Calculated properties

Sr2NbTiO6 (P4/mmm); PBE; heat of formation -3.00 eV per atom
BaAl2ZrO6 (P4/mmm); PBEsol; mass density 6.057 g/cm3; mean nearest-neighbour (NN) spacing 1.994 Å; a 3.734 Å; unit-cell edge length c 7.442 Å; average distance from the Ba site to its 12 nearest neighbors 2.773 Å
AlGaZnO4 (R3m); PBE; computed E_gap 2.05 eV
B4As3Sb (Cm); GFN1-xTB (tight binding); computed smallest direct gap 1.521 eV
Ni2AgSn (F-43m); PBE; volume per atom 15.1 Å³ per atom
ZnCdW2O8 (P2), -0.8% uniaxial strain along [100]; r²SCAN; volume per atom 11.8 Å³ per atom
ZrSiS (P4/nmm), +1.6% biaxial strain in the (110) plane, other dimensions held; PET-MAD-S 1.6 (machine-learned potential); minimum optical phonon frequency ω_min at the Γ point (imaginary modes negative) 127.4 cm-1
PdNi3 (Cmmm), (100) biaxial strain, ε = -3.6%; revPBE; DOS within ~0.2 eV of EF 1.492 states/eV per atom; electron spin polarization in an energy window around EF -75.94 %; maximum local spin moment 0.749 μ_B
MoReSe4 (P21/m); PBE+D3(BJ); DOS within ~0.4 eV of EF 0.337 states/eV per atom
RbScSiO4 (P63); LDA; effective mass of electrons 0.52 m₀
ScPb2BiO6 (Fm-3m); MACE-MPA-0 (machine-learned potential) (remark: without LO-TO splitting); highest optical phonon frequency at Γ 744 cm-1
Ag3Cu3Sn2 (Pm); PBE+D3 (remark: doubtful: it includes the strain energy of another functional's geometry); heat of formation -0.01 eV per atom
GaTe, sheet; LDA; conduction band minimum below the vacuum level 3.97 eV
VGeSi (Fdd2), -0.75% uniaxial strain along [100]; PET-OMat-S (machine-learned potential); total energy per atom referenced to zero strain 0.603 meV/atom; tension-positive uniaxial stress -1.883 GPa
Ga5ScN6 (R3); r²SCAN; computed E_gap 2.64 eV
Ta2Cu (P4/mmm); PET-OMat-S (machine-learned potential); heat of formation 0.69 eV per atom